DFT results

## reaction IrCp(CO)2* + O* → Ir(CO)2* + cyclo[CH(O)CHCHCHCH]* on Ir(111) precovered with 7.4 O per nm², lateral cell area: 1.61 nm²
rev-vdW-DF2 results
remark: the barrier may be far too high, as the path may not begin at the reactant's lowest pose; the barrier may be too low, as DFT didn't follow the whole path; a lower path may have been missed; DFT didn't follow the whole path
length of the breaking Ir-C bond in the transition state: 2.92 angstrom
d(C–O) at the transition state for the incipient bond: 1.42 angstrom
transition-state imaginary-mode wavenumber with immobile slab atoms, sign dropped: 74 cm-1
Q<sub>ads</sub>^TS (Bader, net): -0.23 e
E<sub>ZPE</sub>(TS) − E<sub>ZPE</sub>(IS): -0.05 eV

## amorphous InGaZnO_x (In/Ga/Zn molar ratio 3/1/1), In atom (with a share of the trapped electrons; neighbours O at 2.23, 2.29, 2.30 and 2.39 Å; nearest metal In at 3.07 Å; 1.78 Å from the defect) at an O vacancy with one H 2.2 Å away (charge -1; as H on metal; the missing O was bonded to 4 In; the metals nearest to the vacant site are In at 1.8 Å, In at 2.0 Å, In at 2.4 Å, In at 2.6 Å and In at 3.7 Å)
r2SCAN results
remark: not checked against measurements; a learned potential made the glass; it may ionize in a larger cell; metals trap two of the electrons, and in HSE06 such forms are almost never as stable as charge +1; without the cell's charged background, about 0.2 eV higher per unit of positive charge; with the core hole its sign may differ
In 1s binding energy shift in the initial-state approximation, relative to the In mean in the pristine film: 0.50 eV
In 1s binding energy shift in the initial-state approximation, relative to the same atom without the defect: 0.05 eV